Computed values

r2SCAN+rVV10 gives the tetragonal (P42/nmc) phase of Hf0.5Zr0.5O2 doped with Ba on 3.12% of cation sites, with 1.56% of the O sites vacant for charge compensation (clamped to the polar phase's (001) plane at -1% biaxial strain, in its own lowest orientation, one quasi-random Zr16Hf15BaO63 cell) (remark: this method missed its lab check; the tetragonal cell is distorted, and is tetragonal only on average) a mean static permittivity (at fixed strain) of 32.8, a static permittivity normal to the film (at fixed strain, with its fourfold axis in the film's plane) of 31.2, a lowest principal static permittivity (at fixed strain) of 30.1, a middle principal static permittivity (at fixed strain) of 32.6 and a highest principal static permittivity (at fixed strain) of 35.6. HSE gives polar orthorhombic (Pca2_1) HfO2, La on 12.5% of cation sites, Ge on 6.25% of cation sites, compensating O vacancies on 3.12% of O sites (stress-free, one quasi-random Hf26La4Ge2O62 cell) (remark: the polar phase is strongly distorted) a mean static permittivity (at fixed strain) of 24.3, a static permittivity along the long axis a (at fixed strain) of 19.2, a static permittivity along b (at fixed strain) of 25.6 and a static permittivity along the polar axis c (at fixed strain) of 28.1. LDA predicts that aluminum and niobium co-doped HfO2, monoclinic P21/c polymorph, 6.25% and 6.25% of cation sites respectively (stress-free, one quasi-random Hf28Al2Nb2O64 cell) has a mean static permittivity (at fixed strain) of 18.4, a lowest principal static permittivity (at fixed strain) of 15.1, a middle principal static permittivity (at fixed strain) of 19.2 and a highest principal static permittivity (at fixed strain) of 20.9. HSE gives polar orthorhombic (Pca21) Hf0.5Zr0.5O2 with V on 6.25% of the cation sites and N on 3.12% of the anion sites (stress-free, one quasi-random Hf15Zr15V2O62N2 cell) a mean static permittivity (at fixed strain) of 24.4, a static permittivity along the long axis a (at fixed strain) of 20.7, a static permittivity along b (at fixed strain) of 25.9 and a static permittivity along the polar axis c (at fixed strain) of 26.7. LDA gives monoclinic (P21/c) HfO2 with Er on 6.25% of the cation sites and compensating vacancies on 1.56% of the O sites (stress-free, one quasi-random Hf30Er2O63 cell) a mean static permittivity (at fixed strain) of 17.1, a lowest principal static permittivity (at fixed strain) of 14.3, a middle principal static permittivity (at fixed strain) of 17.6 and a highest principal static permittivity (at fixed strain) of 19.3. LDA predicts that oxygen-deficient Y-doped rutile TiO2 (2 Ti-site Y and 1 O vacancy in 24 f.u.) (lowest arrangement found, stress-free, space group P1, the ideal rutile cell's axes a ≤ b, single domain at 0 K and fixed strain) (remark: the same calculation in r2SCAN+rVV10 missed its lab check; the rutile cell can't hold a distortion that may lower it; a very soft mode makes the permittivity uncertain along one axis; the cell is polar, so this may be a frozen ferroelectric's response; undoped rutile TiO2 comes out much too soft) has a mean static permittivity of 161, a static permittivity along a of 85.2, a static permittivity along b of 97.2 and a static permittivity along c of 301. LDA predicts that ZrO2:Ti (6.25 cat%) in the monoclinic P21/c phase (clamped to the polar phase's (001) plane at -1% biaxial strain, in its own lowest orientation, one quasi-random Zr30Ti2O64 cell) (remark: not checked against measurements) has a mean static permittivity (at fixed strain) of 20.1, a static permittivity normal to the film (at fixed strain, with its long axis along the film's normal and its twofold axis in the film's plane) of 16.4, a mean optical permittivity of 5.46, a lowest principal static permittivity (at fixed strain) of 16.1, a middle principal static permittivity (at fixed strain) of 21.3 and a highest principal static permittivity (at fixed strain) of 22.7. r²SCAN predicts that erbium-doped HfO2 in the polar Pca2_1 phase, Er on 12.5% of cation sites with compensating V_O on 3.12% of O sites (stress-free, one quasi-random Hf28Er4O62 cell) has a mean static permittivity (at fixed strain) of 22.1, a static permittivity along the long axis a (at fixed strain) of 19.3, a static permittivity along b (at fixed strain) of 22.7 and a static permittivity along the polar axis c (at fixed strain) of 24.4. GGA-PBEsol gives the tetragonal (P42/nmc) phase of Hf0.5Zr0.5O2 doped with Zn on 3.12% of cation sites, with 1.56% of the O sites vacant for charge compensation (stress-free, one quasi-random Zr16Hf15ZnO63 cell) (remark: the same calculation in r2SCAN+rVV10 missed its lab check; functionals disagree widely) a mean static permittivity (at fixed strain) of 61.0, a lowest principal static permittivity (at fixed strain) of 20.3, a middle principal static permittivity (at fixed strain) of 77.0 and a highest principal static permittivity (at fixed strain) of 85.8. r2SCAN+rVV10 with PBEsol's Born charges and ε∞ predicts that perovskite-type BaSnO3 ((110) film at 0% biaxial strain, space group Pm-3m, pseudocubic axes a ≤ b, single domain at 0 K and fixed strain) (remark: not checked against measurements) has a mean static permittivity of 18.3, a static permittivity normal to the film of 18.2, a static permittivity along a of 18.3, a static permittivity along b of 18.3 and a static permittivity along c of 18.4. r2SCAN+rVV10 gives vacancy-compensated Sr-doped HfO2 (monoclinic, P21/c) with 3.12% Sr on cation sites and 1.56% vacancies on O sites (clamped to the polar phase's (001) plane at -1% biaxial strain, in its own lowest orientation, one quasi-random Hf31SrO63 cell) (remark: not checked against measurements) a mean static permittivity (at fixed strain) of 17.0, a static permittivity normal to the film (at fixed strain, with its long axis along the film's normal and its twofold axis in the film's plane) of 14.7, a mean optical permittivity of 4.56, a lowest principal static permittivity (at fixed strain) of 14.3, a middle principal static permittivity (at fixed strain) of 18.0 and a highest principal static permittivity (at fixed strain) of 18.6. LDA predicts that the layered Ruddlesden-Popper perovskite Sr3Zr2O7 ((001) film at +2% biaxial strain, space group Cmc21, the ideal Ruddlesden-Popper cell's axes a ≤ b, single domain at 0 K and fixed strain) (remark: not checked against measurements) has a mean static permittivity of 29.9, a static permittivity normal to the film of 16.9, a static permittivity along a of 36.4, a static permittivity along b of 36.4 and a static permittivity along c of 16.9. LDA predicts that a (001) superlattice of perovskite SrTiO3 and BaTiO3 (2 and 2 cation planes in turn, stress-free, space group Cm, pseudocubic axes a ≤ b, single domain at 0 K and fixed strain) (remark: the same calculation in r2SCAN+rVV10 missed its lab check; functionals disagree over twofold along one direction; the cell is polar, so this may be a frozen ferroelectric's response; its symmetry isn't settled; omits the quantum motion that keeps real SrTiO3 non-polar) has a mean static permittivity of 203, a static permittivity normal to the layers of 174, a static permittivity along a of 218, a static permittivity along b of 218 and a static permittivity along c of 173. LDA gives perovskite BaTiO3 with 7 Ti replaced by Hf in a supercell of 8 formula units (one quasi-random cell, stress-free, space group P4/m, pseudocubic axes a ≤ b ≤ c, single domain at 0 K and fixed strain) (remark: the same calculation in r2SCAN+rVV10 missed its lab check; its symmetry isn't settled) a mean static permittivity of 92.6, a static permittivity along a of 91.6, a static permittivity along b of 91.6 and a static permittivity along c of 94.6. r²SCAN gives polar o-ZrO2 with 25% of the cations replaced by Ce (stress-free, one quasi-random Zr24Ce8O64 cell) (remark: the polar phase is strongly distorted) a mean static permittivity (at fixed strain) of 35.1, a static permittivity along the long axis a (at fixed strain) of 25.7, a static permittivity along b (at fixed strain) of 33.1 and a static permittivity along the polar axis c (at fixed strain) of 46.4. GGA-PBEsol gives rutile TiO2 ((111) film strained 50% of the way to the lattice of IrO2, space group C2/m, the ideal rutile cell's axes a ≤ b, single domain at 0 K and fixed strain) (remark: the same calculation in r2SCAN+rVV10 missed its lab check; undoped rutile TiO2 comes out much too soft) a mean static permittivity of 327, a static permittivity normal to the film of 365, a static permittivity along a of 171, a static permittivity along b of 171 and a static permittivity along c of 640.